amorphous indium-gallium oxide (1:1 In:Ga), O atom (bonded to 1 In and 2 Ga; 2.71 Å from the defect) at an O vacancy with one H 4.3 Å away (charge -1; as H on metal; the missing O was bonded to 1 In and 2 Ga; the metals nearest to the vacant site are Ga at 1.6 Å, Ga at 1.7 Å, In at 1.8 Å, Ga at 2.7 Å and Ga at 4.2 Å) / LAK on r²SCAN geometries (remark: such values missed their lab check; a learned potential made the glass; metals trap two of the electrons, and in HSE06 such forms are almost never as stable as charge +1) / quadrupole coupling C_Q of ¹⁷O 5.79 MHz
Gd-doped tetragonal (P42/nmc) Hf₀.₅Zr₀.₅O₂ with Gd on 12.5% of cation sites and compensating vacancies on 3.12% of O sites, clamped to the polar phase's (001) plane at -2% biaxial strain, in its own lowest orientation, one quasi-random Hf14Zr14Gd4O62 cell / GGA-PBEsol (remark: the same calculation in r2SCAN+rVV10 missed its lab check; the tetragonal cell is distorted, and is tetragonal only on average; nearer to cubic than to tetragonal) / energy relative to the polar Pca21 film -33.8 meV per formula unit
S-decorated O vacancy near the interface of amorphous HfO₂ on amorphous InGaZnO₄, 5.7 Å into the amorphous HfO2 from interface 1 / HISS (remark: one site in one model; a metastable level in HSE06; the passivant doesn't stay bonded at the defect; the defect moves or rebonds away from this site; includes a wider rearrangement of the stack; its depth differs with its charge; the same calculation in HSE06 missed its lab check) / transition level above valence band of amorphous InGaZnO4 (+3/+2) 2.09 eV
silicon (No. 194), cleavage along the (101̄0) plane, hexagonal-diamond structure, cut between atomic planes 2.21 Å apart / r²SCAN (remark: on a k-mesh that may miss the band edges) / computed band gap (at a rigid opening of 1.4 Å) 0.00 eV / computed band gap (at a rigid opening of 1.9 Å) 0.00 eV / computed band gap (at a rigid opening of 2.6 Å) 0.00 eV / computed band gap (at a rigid opening of 3.6 Å) 0.00 eV
gas-phase dissociative ionization e⁻ + CrCp(OH) → Cr(OH)⁺ + Cp + 2 e⁻ / PBE0-D3(BJ)//ωB97X-D3(BJ) (remark: not checked against measurements) / thermochemical threshold energy at 0 K 10.84 eV
AlCl₃ on Al₃Ta(110) with Al termination and an F precoverage of 8.6 per nm², 1.4 nm² cell / r²SCAN+rVV10//rev-vdW-DF2 (remark: the same calculation in rev-vdW-DF2 missed its lab check on clean surfaces; the surface itself rearranges; it binds differently on the clean surface) / change in adsorption energy from the clean surface (positive if weaker) 1.01 eV
nickel (No. 225), densely packed, square-faceted A step on the (111) facet, unreconstructed, one layer high, from the vicinal (223) surface with terraces 9.9 Å wide / RPBE on rescaled PBEsol geometries (remark: such dipoles came out smaller than the few measured ones) / step dipole moment per period (positive if it lowers the work function) 0.120 D
tetragonal PTO, platinum on the lead site (Pt_Pb) / r²SCAN / Bader charge of the Pt atom (defect charge +2) 1.55 e / Bader charge of the Pt atom (defect charge +1) 1.11 e / Bader charge of the Pt atom (defect charge 0) 0.80 e
isolated Ru adatom on Cu(111) with 25% Ti in the top layer / GGA-PBEsol (remark: the same calculation in r2SCAN+rVV10 missed its lab check on metal adatoms; the added element's arrangement is assumed) / adsorption energy from the free atom (negative if bound) -5.920 eV
3C-gallium(III) phosphide, copper on the gallium site (Cu_Ga), charge -1, spin 1/2, about C1 symmetry, nucleus: P with 1 Cu at 2.30 Å and 3 Ga at 2.34 to 2.36 Å, 2.3 Å from the atom with the most spin / DD-PBE0 on HSE06 geometries / net spin on the atom (in its Voronoi cell) 0.202 electrons
magnesia (No. 225), boron–scandium defect pair (B_Mg–Sc_Mg), charge +1, Cs symmetry, local vibrational mode: the 2nd highest of 3 / PBEsol at r²SCAN's lattice (remark: its lab check passed, but had no case like this) / harmonic wavenumber 799 cm-1
the reaction CHCHCCHCHCHCCH* → CHCHCCHCHCHCC* + H* on Rh(100) / rev-vdW-DF2 / C-H distance in the transition state (breaking bond) 1.58 Å / magnitude of the transition state's imaginary frequency (rigid slab) 797 cm-1 / net Bader charge on the adsorbate in the transition state -0.85 e / zero-point correction to the forward barrier -0.13 eV
H-precovered Ru(0001) (11.8 H per nm²) with adsorbed RuCl₄, 1.02 nm² cell / optB88-vdW//rev-vdW-DF2 (remark: the same calculation in rev-vdW-DF2 missed its lab check on clean surfaces) / adsorption energy (negative if bound) -3.91 eV
amorphous indium-gallium oxide (3:1 In:Ga), O atom (bonded to 4 In at 2.08 to 2.25 Å), defect-free, quenched sample 6 / LAK on r²SCAN geometries (remark: such values missed their lab check; a learned potential made the glass) / quadrupole coupling C_Q of ¹⁷O -1.86 MHz
hydroxylated (0001) surface of α-Al₂O₃ with a bridging OH density of 15.3 nm⁻², reaction O-H* + O-AlBr2* → (O)2AlBr* + HBr (later ligand exchange; following O-H* + AlBr3 → O-AlBr2* + HBr; the grafted Al is bonded to one O and two OH of the surface), 1.37 nm² cell / transition-state theory on ωB97M-V//r²SCAN+rVV10 (remark: r2SCAN+rVV10 missed its lab check on barriers; the products lie above the transition state) / log10 of the rate constant of crossing the barrier in s⁻¹ (100 °C) 7.8 / log10 of the rate constant of crossing the barrier in s⁻¹ (200 °C) 8.8 / log10 of the rate constant of crossing the barrier in s⁻¹ (300 °C) 9.5 / log10 of the rate constant of crossing the barrier in s⁻¹ (400 °C) 10.0
amorphous In-Ga-Zn-O (In:Ga:Zn = 3:1:1), O atom (bonded to 3 In and 1 Zn; 2.62 Å from the defect) at interstitial H (charge -1; as H on metal; nearest metals Zn at 1.9 Å, In at 1.9 Å, In at 2.1 Å, In at 3.1 Å and In at 3.2 Å) / HSE06 on r²SCAN geometries (remark: such values missed their lab check; a learned potential made the glass; usually not the lowest form at this charge; includes a lasting rearrangement of the glass) / quadrupole coupling C_Q of ¹⁷O 3.17 MHz
Al at the coincidence interface of Rh(111) with N-terminated wurtzite AlN(000-1), most stable site, one solute atom per 0.75 nm², matched at 4:3 surface cells, rotated by 30°, AlN strained by -0.1% and -0.1% / r²SCAN (remark: an idealized interface, with no sites tried inside the AlN) / shortest Al-Rh distance from the solute 2.47 Å / shortest Al-N distance from the solute 2.85 Å / shortest Al-Al distance from the solute 3.28 Å / Bader charge of the Al solute 2.12 e / Voronoi volume of the Al solute 13.6 Å³
reaction Ir(EtCp)(chd)* + O* → Ir(chd)* + cyclo[C(CH2CH3)(O)CHCHCHCH]* on Ir(211) precovered with 7.7 O per nm², 1.82 nm² cell, chd: 1,3-cyclohexadiene / harmonic transition-state theory on r²SCAN+rVV10//rev-vdW-DF2 (remark: the same calculation in rev-vdW-DF2 missed its lab check on clean surfaces' barriers; an adsorbate's ring lies on the surface, and has nearly left its metal; the path may rise further; only an estimate, as no saddle converged; may be too fast, as any rise to the separated fragments isn't counted) / log10 of the forward rate constant in s⁻¹ (200 °C, per site at unit coverages) -21.2 / log10 of the forward rate constant in s⁻¹ (300 °C, per site at unit coverages) -14.8 / log10 of the forward rate constant in s⁻¹ (400 °C, per site at unit coverages) -10.4
2H-aluminum nitride, vanadium on the aluminum site, charge +1, spin 1/2, about Cs symmetry, nucleus: V with 4 N at 1.87 to 1.91 Å, part of the defect and with the most spin / HSE (remark: transition-metal guests' couplings missed their lab check; sensitive to the k-mesh; the orbital term is left out, and may be large) / isotropic ⁵¹V hyperfine coupling a -84.8 MHz / axial ⁵¹V hyperfine coupling b (A∥ = a + 2b) -102 MHz
Ta₂AlC (No. 194), vacancy-mediated migration of palladium, on Al's site, paired with a vacancy of Al / r²SCAN (remark: this method missed its lab check) / activation energy of diffusion at a fixed vacancy concentration 0.89 eV
α-phase Ga₂O₃ (space group R-3c) with 2.08% of the O atoms replaced by Cl (1.3×10²¹ cm⁻³), periodic array of neutral dopants, at the undoped r2SCAN lattice / r²SCAN (remark: not checked against measurements) / mean linear lattice strain if the cell were freed 0.772 % / lattice strain along c if the cell were freed 0.818 % / lattice strain perpendicular to c if the cell were freed 0.749 % / linear lattice strain per dopant density 5.96 Å³ / computed change in the band gap from the dopants' lattice strain alone -0.258 eV
CH₃CH₂CH₃* → CH₃CHCH₃* + H* on the Al-terminated NiAl(100) surface / rev-vdW-DF2 / C-H distance in the transition state (breaking bond) 1.53 Å / magnitude of the transition state's imaginary frequency (rigid slab) 1229 cm-1 / net Bader charge on the adsorbate in the transition state -0.81 e / zero-point correction to the forward barrier -0.18 eV
the reaction 2 Co(acac)3(g) + 11 Si2Cl6(g) → Co2Si(s) + 21 SiCl2(g) + 9 C2H2(g) + 12 CO(g) + 24 HCl(g), acac: acetylacetonate / rev-vdW-DF2 (remark: this method missed its lab check, putting depositions too far uphill) / electronic reaction energy 88.12 eV / reaction free energy with each gas at 1 bar (200 °C) 42.34 eV / reaction free energy with each gas at 1 bar (300 °C) 33.99 eV / reaction free energy with each gas at 1 bar (400 °C) 25.68 eV
third intermediate in the aqueous cleavage of the Si-N bond of Si(NH2)F2-NHSiH3 (a cluster model of silicon nitride) by HF with H3PO4, 3 further explicit waters, etchant at 1 mol/L, its parts already together, associative path; at this point: adduct / ωB97M-V/SMD//B3LYP-D4 / Si-N Wiberg bond order (bond to the leaving group) 0.48 / intrinsic atomic orbital charge on the central Si 1.91 e / intrinsic atomic orbital charge on the leaving N -0.93 e / Si-O Wiberg bond order (new bond) 0.52
pristine monoclinic HfO₂(001), C atom (bonded to 3 C and Ru) of intact adsorbed Ru(EtCp)2, coverage 0.95 per nm² / PBEsol ΔSCF on r²SCAN+rVV10 geometries (remark: its lab check passed, but had no case like this; the surface is metastable, as it has a lower form; partly dissociated, with a bond stretched by over 18%; a bond of the surface opens) / core-level C 1s binding energy (from the vacuum level of the adsorbate-free surface, calibrated to one measured line) 290.74 eV
Ba-substituted Ruddlesden-Popper Sr₄Ti₃O₁₀ (1 Ba on Sr sites per 2 f.u.), stress-free, space group Amm2 / r²SCAN+rVV10 (remark: not checked against measurements) / share of O in the valence band edge 0.99 / share of Ti in the conduction band edge 0.95
amorphous In-Ga oxide (In:Ga = 1:5), Ga atom (bonded to 4 O; 2.62 Å from the defect) at interstitial H (charge +1; as a hydroxyl; nearest metals Ga at 2.4 Å, Ga at 2.5 Å, Ga at 2.6 Å, Ga at 2.8 Å and Ga at 3.1 Å) / LAK on r²SCAN geometries (remark: such values missed their lab check; a learned potential made the glass; includes a lasting rearrangement of the glass) / quadrupole coupling C_Q of ⁷¹Ga -8.8 MHz
trigonal LN, tin on the niobium site (Sn_Nb) / DD-RSH-CAM (remark: the carriers may be the host's own; a charge may not be stable; this method missed its lab check) / transition level above valence band (+3/+2) 1.80 eV / transition level below conduction band (+3/+2) 4.39 eV
silanol-terminated SiO₂ (α-cristobalite, (101) face) with 4.9 single ≡Si–OH sites per nm², O atom (in C3H9O2Si; bonded to C and Si; accepting an H bond from O; one of 2 alike) of the adsorbed product of the step O-H* + SiMe(OMe)3 → O-SiMe(OMe)2* + MeOH, coverage 0.61 per nm² / HSE06 ΔSCF on r²SCAN+rVV10 geometries (remark: its lab check passed, but had no case like this; the product may have lower forms) / core-level O 1s binding energy (from the vacuum level of the adsorbate-free surface, calibrated to one measured line) 538.43 eV / core-level O 1s binding-energy shift (relative to the substrate's own line) 0.48 eV
gas-phase oxidative addition Ru(Me-amd)2(CO) + N2H4 → Ru(Me-amd)2(NH2)2(CO), Me-amd: N,N'-dimethylacetamidinate / transition-state theory with Eckart tunneling on ωB97M-V//ωB97X-D3(BJ) (remark: this method missed its lab check on rates; spin-contaminated; may be far slower at low pressure) / log10 of the rate constant in cm³ molecule⁻¹ s⁻¹ (100 °C, high-pressure limit) -37.1 / log10 of the rate constant in cm³ molecule⁻¹ s⁻¹ (200 °C, high-pressure limit) -32.5 / log10 of the rate constant in cm³ molecule⁻¹ s⁻¹ (300 °C, high-pressure limit) -29.3 / log10 of the rate constant in cm³ molecule⁻¹ s⁻¹ (400 °C, high-pressure limit) -27.0
HfO₂-covered GaAs(110), As dangling bond (backed by three Ga) (charge 0; spin moment 1 μB; 1.1 Å into the GaAs from the interface; nearest its centre are As at 0.0 Å, Ga at 2.4 Å and Ga at 2.5 Å) in a stack / PBEsol on HSE06 geometries (remark: atoms' shifts narrowly missed their lab check; one small model of the interface) / initial-state As 3d binding-energy shift caused by the defect (one atom 3.8 Å from the defect's centre) 0.07 eV / initial-state As 3d binding-energy shift caused by the defect (mean over 2 atoms 3.9 Å from the defect's centre, the lower in value of 2 sorts there) -0.04 eV / initial-state As 3d binding-energy shift caused by the defect (one atom 3.9 Å from the defect's centre, the higher in value of 2 sorts there) 0.03 eV / initial-state As 3d binding-energy shift caused by the defect (mean over 2 atoms 4.0 Å from the defect's centre) 0.00 eV / initial-state Hf 4f binding-energy shift caused by the defect (one atom 4.0 Å from the defect's centre) -0.02 eV / initial-state As 3d binding-energy shift caused by the defect (one atom 4.1 Å from the defect's centre) -0.02 eV
interstitial oxygen close to the interface of m-ZrO₂(001) with amorphous SiO₂, 2.4 Å into the monoclinic ZrO2 from interface 1, bonded to 1 O at charge +2, bonded to 1 Si + 1 Zr at charge -2 / HISS (remark: one site in one model; the defect moves or rebonds away from this site; the same calculation in HSE06 missed its lab check) / effective correlation energy U (charge 0) 1.38 eV / effective correlation energy U (charge -1) -0.56 eV